Calculated properties

compound; system; theory; remark; result
amorphous SiO2 film surface with an areal OH density of 4.1/nm²; "reaction O-H* + Ru(EtCp)(NC4H4) → O-Ru(EtCp)* + pyrrole (Ru(EtCp)(NC4H4) = (ethylcyclopentadienyl)(pyrrolyl)ruthenium) at a full inhibitor layer of (dimethylamino)trimethylsilane (bound by SiMe3(NMe2) + H* → SiC3H9* + C2H7N; 2.8 per nm²), less one molecule per cell,, 1.45 nm² cell"; optB88-vdW//r2SCAN+rVV10; "not checked against measurements; one patch of a glass that a learned potential made; the slab has a lower form"; "reaction energy (from the separated reactants to the adsorbed products) -0.50 eV; reaction energy (from the separated reactants to the separated products) 0.79 eV"
bare TiN(100) surface; "reaction [C6H6N]* + WOCl4 → Cl* + [C6H6N]WOCl3 at a full inhibitor layer of aniline (bound by aniline → C6H6N* + ½ H2; 4.5 per nm²), 1.78 nm² cell, gas at 10 Pa"; transition-state theory on rev-vdW-DF2//r2SCAN+rVV10; "not checked against measurements; from a constrained structure, not a true saddle; the top may be a constrained point on the way into the layer; with estimated vibrations"; log10 of the reaction probability per collision (400 °C) -15.0
surface-hydroxylated (-111)-oriented monoclinic HfO2 carrying 2.3 terminally bound and 2.3 bridged OH per nm²; "reaction BuSH → SBu* + H* (by S-H scission; BuSH = butanethiol), 1.31 nm² cell"; HSE06-D3(BJ)//r2SCAN+rVV10; r2SCAN+rVV10 missed its lab check on barriers; "activation barrier (from the adsorbed state) 0.09 eV; transition-state energy (relative to the separated reactants) -1.27 eV"
bare ruthenium(0001); "reaction [C8H17S]* + HfCp(NMe2)3 → NMe2* + [C8H17S]Hf(C5H5)(NMe2)2 (HfCp(NMe2)3 = (cyclopentadienyl)tris(dimethylamido)hafnium) at a full inhibitor layer of 1-octanethiol (bound by OctSH → C8H17S* + ½ H2; 5.7 per nm²), 1.57 nm² cell, gas at 10 Pa"; transition-state theory on r2SCAN+rVV10; "not checked against measurements; from a constrained structure, not a true saddle; the final products' energy is unknown; with estimated vibrations"; "log10 of the net rate per site in s⁻¹, ignoring competing reactions (150 °C) -113.8; log10 of the net rate per site in s⁻¹, ignoring competing reactions (250 °C) -93.4; log10 of the net rate per site in s⁻¹, ignoring competing reactions (350 °C) -79.5"